Computed values

Calculations on a C substitutional on O next to a Mg substitutional on Zr (C_{O}–Mg_{Zr}) in monoclinic ZrO₂ (space group P2₁/c) with r2SCAN (remark: C_O(+6) may not be converged) yield a binding energy (positive if they attract) (C_O(+6) + Mg_Zr(-2) → C_O–Mg_Zr(+4)) of 3.35 eV.

Calculations on a F substitutional on O next to an Y substitutional on Zr (F_{O}–Y_{Zr}) in HfZrO₄ (space group Pc) (an ordered alloy) with HSE06 (remark: the host may rearrange around Y_Zr(+1)) yield a binding energy (positive if they attract) (Fermi level at the host's own trapped hole's level) of 0.20 eV.

Calculations on Hf on Ga's site next to Mg on Ga's site in β-Ga2O3 (space group C2/m) with r2SCAN yield a binding energy (positive if they attract) (Hf_Ga(+1) + Mg_Ga(0) → Hf_Ga–Mg_Ga(+1)) of 0.24 eV and a binding energy (positive if they attract) (Hf_Ga(+1) + Mg_Ga(-1) → Hf_Ga–Mg_Ga(0)) of 0.56 eV.

Calculations on a Ge substitutional on In next to a W substitutional on In (Ge_{In}–W_{In}) in cubic In₂O₃ with PBE0 yield a binding energy (positive if they attract) (Ge_In(+1) + W_In(+3) → Ge_In–W_In(+4)) of -0.72 eV.